Simulation summary

When a regular O atom near the interface of amorphous SiO2 on amorphous InGaZnO4 (model 2) (2.1 Å into the amorphous InGaZnO4 from interface 2, total charge +1, reaction: O-H → H on another O, sought towards the channel's middle) is calculated with HSE06 hybrid DFT (remark: one path at one site in one model; an end point may not be fully relaxed; the reactants have a lower arrangement; not checked against measurements), the forward barrier height is 0.67 eV and the ΔE_rxn is -1.02 eV.
When a regular Si-O bond near the interface of SiO2 on Si0.75Ge0.25(001) strained to Si (0.6 Å into the Si0.75Ge0.25 from interface 1, total charge 0, reaction: Si-O + H2 → Si-H + H-O) is calculated with r2SCAN meta-GGA (remark: one path at one site in one model; the reactants have a lower arrangement; not checked against measurements), the forward barrier height is 2.35 eV and the ΔE_rxn is 1.75 eV.
We ran HISS on a carbon dangling bond (C on a top-layer Si site, with three C neighbors) near the interface between SiO2 and the polar faces of 4H-SiC (model 4) (0.9 Å into the 4H-SiC from interface 1, the Si face, (0001), of 4H-SiC against SiO2, total charge 0, reaction: C• + HF → C-F + H) (remark: one path at one site in one model; not checked against measurements) and found that its forward barrier height is 2.89 eV, its ETS − EFS is 1.17 eV and its ΔE_rxn is 1.73 eV.
When dangling bond on a silicon atom with two Si and one O nearest neighbors, in the vicinity of the SiO2/Si(001) interface (1.2 Å into the Si from interface 1, total charge 0, reaction: Si-H + H2O → Si-OH + H2) is calculated with r2SCAN meta-GGA (remark: one path at one site in one model; not checked against measurements), the forward barrier height is 1.31 eV.